DFT results

When HfO₂ (polar orthorhombic Pca2₁) doped with Y on 6.25% of the cation sublattice and charge-balanced by vacancies on 1.56% of O sites ((111)-oriented film at -3% biaxial strain, single Hf₃₀Y₂O₆₃ special quasirandom structure) is calculated with r2SCAN+rVV10, the average length of bonds to Y is 2.230 Å.